FeO (space group P42/mmc), share: 15; HSE06 with 15% exact exchange; HSE06 band gap with 15% exact exchange: 0.39 eV
Na3ScMoO5 (space group C2/m), share: 15; HSE06 with 15% exact exchange; HSE06 band gap with 15% exact exchange: 1.10 eV